First-principles data

We ran GGA-PBEsol on ScNbO4 in C2/m and found that its Debye temperature derived from elastic moduli is 497.9 K.

When Cu2SiS3 in Imm2 is calculated with GGA-PBEsol, the Debye temperature derived from elastic moduli is 391.9 K.

We ran GGA-PBEsol on In2ZnS2Se2 in C2, No. 5 and found that its Debye temperature derived from elastic moduli is 223.9 K.

When Mg3PI3 in Pm, No. 6 is calculated with vdW-DF2, the Debye temperature derived from elastic moduli is 176.2 K.

When AgMgCsSe2 in Cmme, No. 67 is calculated with GGA-PBEsol, the Debye temperature derived from elastic moduli is 153.6 K.

When Pd2In5Sr in Immm, No. 71 is calculated with SevenNet-0 (machine-learned potential), the Debye temperature derived from elastic moduli is 134.8 K.

When Sn4PbMgSe5S in Pm, No. 6 is calculated with r²SCAN, the Debye temperature derived from elastic moduli is 196.1 K.

When In3Pt3Zr2Hf in Amm2, No. 38 is calculated with GGA-PBEsol, the Debye temperature derived from elastic moduli is 273.7 K.

When Ca3STe2 in I4/mmm, No. 139 is calculated with GGA-PBEsol, the Debye temperature derived from elastic moduli is 290.9 K.

We ran SOGGA11 on Na3IF2 in P-3m1, No. 164 and found that its Debye temperature derived from elastic moduli is 243.8 K.

We ran GGA-PBEsol on NiAuIn2 in P-3m1 and found that its Debye temperature derived from elastic moduli is 205.6 K.

When Al3GaSb3As in Pm, No. 6 is calculated with PET-OMAD-S (machine-learned potential), the Debye temperature derived from elastic moduli is 282.1 K.

We ran GGA-PBEsol on Ni2PtMo in I-4m2, No. 119 and found that its Debye temperature derived from elastic moduli is 408.8 K.

We ran GGA-PBEsol on TaCaN2 in R-3m, No. 166 and found that its Debye temperature derived from elastic moduli is 611.7 K.

When GaInNAs in Pmc21, No. 26 is calculated with GGA-PBEsol, the Debye temperature derived from elastic moduli is 327.9 K.

When CoCaS2O8 in C2/m, No. 12 is calculated with HISS, the Debye temperature derived from elastic moduli is 460.6 K.